Compound & Symmetry & Case & Theory & Remark & Result \\
\hline
Ru(0001)-p(2×2)-O (θ = 1/4, hcp sites) & - & Cr atom (bonded to 6 C, and to 3 Ru of the surface) of intact adsorbed Cr(CO)6, at a coverage of 0.99/nm² & PBEsol ΔSCF on r2SCAN+rVV10 geometries & its lab check passed, but had no case like this; its calibration, in a metal, may not carry over; at best metastable, as a reacted form is lower; less sure for a transition metal in a compound & BE(Cr 2p3/2) relative to the Fermi edge with single-line experimental calibration 574.49 eV \\
SiC & P6$_{3}$mc, no. 186 & N substituting for C at the 90° C-core basal Shockley partial, 4H polytype, Burgers vector 1/3⟨1-100⟩, line along ⟨11-20⟩, glide plane (0001), core structure: glide set, with the single-period reconstruction, one defect per 12.3 Å of line & DFT-r2SCAN & this method missed its lab check in Si; the clean core has a lower form, which was corrected for & defect–dislocation binding energy at E$_{F}$ = E$_{V}$ + 0.51 eV, positive for attraction 0.53 eV; defect–dislocation binding energy at E$_{F}$ = E$_{V}$ + 2.07 eV, positive for attraction 2.20 eV \\
TiSi & Pnma, no. 62 & Ni diffusion by exchange with a vacancy, substituting for Si, with an Si vacancy partner, cell setting b < c < a & DFT-r2SCAN & this method missed its lab check; an upper bound & E$_{a}$ for diffusion at constant c$_{v}$ 2.77 eV \\
aqueous MoO$_{2}$(OH)-OMoO$_{2}$OH + HF reaction (Mo–O cleavage, MoO$_{3}$ cluster model) & - & 4 additional explicit water molecules, 1 M etchant, pathway in which the metal first binds the incoming group & LC-ωPBE-D3(BJ)/SMD//B3LYP-D4 & this method missed its lab check; the change with temperature is unreliable; the metal has fewer neighbors than in many solids, so may react far more easily than its film; the metal may hold too few waters; ωB97M-V's barriers on metals are below measured ones; forms with a further bridge, which can be much lower, were left out & log10(k$_{Eyring}$/s⁻¹) per bond at 80 °C with 1 mol/L etchant 4.7 \\
amorphous oxide of In and Ga in the atomic ratio 1:2 & - & Ga atom (bonded to 4 O at 1.82 to 1.93 Å), non-defective cell, melt-quench realization 3 & DFT-r2SCAN & such values missed their lab check; a learned potential made the glass & gallium-71 quadrupolar coupling C_Q -18.2 MHz; η (EFG) 0.64 \\
α-Al$_{2}$O$_{3}$ & R$\bar{3}$c, no. 167 & complex formed by C substituting for O and Ge substituting for Al (CO–GeAl), most favourable atomic arrangement for each defect charge & DD-r2SCAN & not checked against measurements & V$_{rel}$ (q = 0) 6.7 Å^3 \\
SiO$_{2}$ glass of ordinary density modelled by the bond-switching method & - & one Xe atom, at one cell's bottleneck, in a ring of 10 Si and 10 O atoms, centred 2.56 Å from the nearest atom of the undisturbed glass, closest contact Xe to O 2.92 Å, at the transition state & r2SCAN+rVV10 & the glass is a bond-switching model & net Bader charge of the xenon atom 0.06 e; max. atomic displ. (host atoms) 0.37 Å; strain energy E$_{strain}$ of the host glass 0.55 eV \\
clean c-TaN(100) with a distorted structure & - & O atom (bonded to 2 O) of intact adsorbed O3, at a coverage of 0.65/nm² & r2SCAN ΔSCF on r2SCAN+rVV10 geometries & its lab check passed, but had no case like this; the thin slab distorts; the surface is metastable, as it has a lower form; the slab is probably too thin, so it may be 0.4 eV off; at best metastable, as a reacted form is lower & BE(O 1s) relative to the Fermi edge with single-line experimental calibration 532.50 eV \\
CHCCCHCHO on Rh(100) & - & - & RPBE//rev-vdW-DF2 & the same calculation in rev-vdW-DF2 missed its lab check & formation energy taking CH$_{4}$(g), H$_{2}$O(g) and H$_{2}$(g) as reference states 7.32 eV \\
NbSi2 & P6222 & Y on Nb's site & DFT-r2SCAN & - & Y Bader charge 1.36 e; μ(Y) 0 μ_B; Ω$_{rel}$ 11.8 Å^3; nearest Y–Si separation 2.70 Å; nearest Y–Nb separation 3.26 Å \\
H⁺ release from aqueous [Sr(C$_{2}$H$_{7}$O$_{7}$P$_{2}$)(H$_{2}$O)$_{7}$]⁺ yielding dissolved [Sr(C$_{2}$H$_{6}$O$_{7}$P$_{2}$)(H$_{2}$O)$_{5}$] plus 2 H$_{2}$O & - & ligand, in any protonation state: 1-hydroxyethane-1,1-diphosphonate & ωB97M-V/SMD//B3LYP-D4 with no outer waters and a literature proton hydration energy & this method missed its lab check; the method's mean absolute error on like measurements is 4.1 log units & pK_a at 25 °C -5.6; standard Gibbs free energy of reaction at 25 °C -31.8 kJ mol⁻¹ \\
amorphous oxide of In and Zn in the atomic ratio 1:2 & - & O atom (neighbours Zn at 1.92 Å (which has 4 O), Zn at 1.92 Å (4 O), Zn at 2.01 Å (4 O), Zn at 2.20 Å (4 O)), defect-free, melt-quenched sample 3, broadened by 1 eV, energy scale aligned to the experimental peak of ZnO & r2SCAN with half a core hole & not checked against measurements; a learned potential made the glass & maximum cross-section σ$_{max}$ of the 1st of 3 O K-edge absorption peaks 1.51 Mb; O K-edge absorption cross section at the 2nd of 3 peaks 0.86 Mb; photoabsorption cross-section σ at the 3rd of 3 O K-edge peaks 0.57 Mb \\